r2SCAN+rVV10//rev-vdW-DF2 gives the reaction Cu(acac)2* → Cu(acac)* + acac* on Al-terminated θ-CuAl2(001) precovered with 5.5 C2H5 per nm² (1.83 nm² cell, acac: acetylacetonate) (remark: the same calculation in rev-vdW-DF2 missed its lab check on clean surfaces' barriers; the surface itself rearranges; the layer rearranges into a higher form than its reference, and a lower one may exist; getting through the layer probably has a higher barrier) an energy of the transition state relative to the gas-phase reactant of -0.70 eV.
rev-vdW-DF2 predicts that the CH3I/Co(0001) adsorption system has a shortest bond from adsorbate I to surface Co of 2.62 Å, a C-H bond length within the adsorbate of 1.09 Å and a C-I bond length within the adsorbate of 2.23 Å.
r2SCAN+rVV10 gives the etch step (*Si)SiBr3 → *SiBr + SiBr2(g) (SiBr2 leaving; once the site has reacted with 2 HBr) on Si(100)-(2×1):H with one H per dimer atom (computational cell spanning 1.18 nm² in the surface plane) (remark: may include the relief of strain in an etched pit) a length of the new Si-Br bond in the product of 2.29 Å.
PBEsol on r2SCAN geometries gives borosilicate glass with 4 B per 15 Si and one extra Al atom (net charge +3, Fermi energy at midgap, cell average over ground-state sites) (remark: not checked against measurements; the glass is a bond-switching model) a solution energy (against bulk Al) of 4.64 eV and a solution energy (against a free Al atom) of 0.83 eV.